- TiRhLi4O6 (space group C2): hybrid DFT (HSE06) magnitude of the largest Rh magnetic moment within atomic spheres 0.58 μB
- Zr2NiSe6 (space group C2/m): r2SCAN+rVV10 DOS at the Fermi level 0.43 per eV per atom
- C2HN3 (space group Cmc21): DFT (r2SCAN) energy above the convex hull 336 meV atom⁻¹, crystal binding energy relative to isolated atoms 5.07 eV/atom, calculated density 3.22 g cm⁻³
- VTlI4 (space group P-1): r2SCAN+U+rVV10 shifted to the HSE06 gap theoretical absorption threshold measured from the band-gap energy 0.29 eV, direct absorption onset at α = 10 μm⁻¹ 1.29 eV, coefficient of direct absorption for 589 nm light 6.9 per μm, theoretical maximum power conversion efficiency of a 0.5 μm thick solar cell from direct absorption 22.5 %
- FrNbP2O8 (space group C2/m): DFT (r2SCAN) heat of formation -2.60 eV/atom
- Al3Au2Y2 (space group C2/m): DFT (r2SCAN) heat of formation -0.76 eV/atom
- C22H32CoN2O10 (space group P1): r2SCAN+rVV10 opposite-spin valence band edge below the VBM 0.04 eV, energy separation between the spin-up and spin-down conduction band minima 1.58 eV
- AlNi5Y (space group Pnma): DFT (r2SCAN) mean Bader basin volume V_Bader of Y 13.5 Å^3, mean Bader basin volume V_Bader of Ni 14.1 Å^3, mean Bader basin volume V_Bader of Al 8.2 Å^3
- PaBa2KSe5 (space group Immm): r2SCAN+rVV10 volume 36.0 Å³ per atom
- Na2Si2O5 (space group P2_1/c): r2SCAN shifted to the HSE06 gap refractive index n along [010] at λ = 589 nm 1.51, refractive index nearly perpendicular to (100) at a wavelength of 589 nm 1.51, n(589 nm) at 6° from c 1.53 [measured: refractive index 1.5 (monoclinic, at 589 nm, least principal value)]
- AuLa4Se2S (space group P2/m): r2SCAN+rVV10 first-neighbor distance r(La–S) 2.97 Å, first-neighbor distance r(La–Au) 3.01 Å, first-neighbor distance r(La–Se) 3.03 Å
- Ru4Sc11 (space group Fm-3m): DFT (r2SCAN) modulus of elasticity in shear 23.6 GPa, modulus of elasticity in tension 65.4 GPa, Poisson's ratio ν 0.39, calculated density 5.03 g cm⁻³, bulk modulus under hydrostatic loading 97.3 GPa, elastic anisotropy (universal index) 0.22
- Ga3Zn4La2Ge (space group P-4m2): DFT (r2SCAN) unsigned quadrupole coupling constant (QCC) of Ge 45.5 MHz, highest zero-field quadrupole resonance frequency of the Ge nuclei 7.58 MHz
- Y2GaAl2 (space group C2/m): DFT (r2SCAN) volume 22.3 Å³ per atom
- Ti2Ni2Ag (space group P4/mbm): DFT (r2SCAN) volume 14.1 Å³ per atom
- Ba2Bi3Sb2 (space group C2/m): r2SCAN+rVV10 unscreened Drude plasma frequency ħω_p 3.80 eV, minimum unscreened plasma energy over polarizations 2.16 eV, lowest-energy plasmon 11.19 eV, localised surface plasmon Q factor (−ε_1/ε_2) for 633 nm light 0.11, solar energy absorption of an opaque layer 45 %, visible light transmission (VLT) through a 10 nm film 26 %
- TiRhCu (space group C2/c): DFT (r2SCAN) reflectivity at 450 nm 56 %, reflectivity at 550 nm 55 %, reflectivity at 633 nm 56 %, reflectivity at 650 nm 55 %
- TlSbO3 (space group P6322): hybrid DFT (HSE06) theoretical band-gap energy 3.23 eV
- CoCuTl2O4 (space group Fddd): hybrid DFT (HSE06) theoretical smallest direct gap 1.73 eV, theoretical band gap in the presence of spin-orbit coupling 1.58 eV
- Hg2VO3(AsO4) (space group Cm): DFT (r2SCAN) electron DOS mass m_de 0.99 m₀, effective density of states in the conduction band at 300 K 2.5e+19 cm^-3, energy separation to the next conduction band 0.63 eV, m_h 1.4 m₀, m_h* (DOS) 2.5 m₀, N_V (300 K) 9.9e+19 cm^-3
- Ni(UO2)2(AsO4)2·12H2O (space group P-1): r2SCAN+U+rVV10 absolute local spin moment on Ni including SOC 1.74 μB, net spin moment with SOC 2.00 μB per formula unit
- PuFe2Cl8 (space group C2/m): r2SCAN+U+rVV10 CBM effective mass 10.00 m₀
- Ru3PuBa4O12 (space group R-3m), recoil-free γ-ray resonance absorption by ruthenium-99: DFT (r2SCAN) site-averaged isomer shift δ_IS (rel. to Ru metal) -0.25 mm/s
- Al2SrTe4 (space group I422): r2SCAN+rVV10 Pugh's ductility index (B/G) 1.62, longitudinal sound velocity v_L 3.37 km/s, sound velocity v_T (shear mode) 1.96 km/s, mean sound speed 2.18 km/s, θ_D 202 K, theoretical minimum κ_L 0.39 W/(m K)